Simulation summary

When Cu at the Σ3 (111)[1-10] STGB in bcc W (at interstitial sites, 5.75 atoms nm⁻² of solute) is calculated with PBEsol with spin–orbit coupling + Landauer transport (remark: the same calculation in r2SCAN missed its lab check on pure metals' clean boundaries; may not be converged), the specific resistance added to the clean boundary's is -0.4 fΩ m², the specific resistance is 1.04 fΩ m², the mean electron reflection probability is 45.2 % and the Landauer conductance per area is 0.4337 ×10¹⁵ S/m².